Crystal & Space group & Case & Theory & Remark & Result & experiment \\
\hline
TaNbFe$_4$Al$_2$(11$\bar{2}$0) surface & #166 & 6.3-Å-thick slab & PBEsol & doubtful & E$_{vac}$ − E$_F$ 4.7 eV & - \\
ordered RuGe$_{0.5}$Si$_{0.5}$(100) surface & #4 & 4.8-Å-thick slab & PBE & - & E$_{vac}$ − E$_F$ 4.5 eV & - \\
Ga$_2$SiTe(11$\bar{2}$0) surface & #156 & 4.1-Å-thick slab & PBE & - & valence band maximum below the vacuum level 5.2 eV & - \\
GaAl$_3$P$_2$As$_2$ & #1 & Ti dopant on an Al site (next to 1 As and 3 P), substitution level 1/12 & PBEsol & - & theoretical maximum gap around the Fermi energy 0.959 eV; theoretical energy gap between occupied and unoccupied states 0.000 eV & - \\
wurtzite InSb(11$\bar{2}$0) surface & #186 & 6.9-Å-thick slab & LDA & - & E$_{vac}$ − E$_{CBM}$ 4.3 eV & InSb (cubic, F-43m): electron affinity 4.59 eV \\
Nb2W5 & C2/m & (001) surface, 10.5 Å film & PBEsol & - & surface formation energy 3.7 J m⁻² & - \\
LaGaSc$_2$O$_6$ & #146 & neutral Sc vacancy (site 2 of 2), 40-atom supercell & r²SCAN & - & total spin magnetic moment of the cell 3 Bohr magnetons; largest local spin magnetic moment μ$_{spin}$ 0.372 Bohr magnetons & - \\
L10 NiFe(110) surface & - & 10.7-Å-thick slab & PBE & - & mean nearest-neighbour distance 2.490 Å; geometric slab thickness excluding atomic radii 8.873 Å; minimum distance between any two atoms 2.468 Å & - \\